Computed values

Crystal & System & Functional & Mean distance from Si to 4 N neighbours (for the defect's Si) [Å] \\
\hline
AlN (aluminum nitride) & yttrium atom occupying an aluminum lattice site next to a silicon atom occupying an aluminum lattice site, charge +1, C1 symmetry & HSE06 at r2SCAN's lattice & 1.765 \\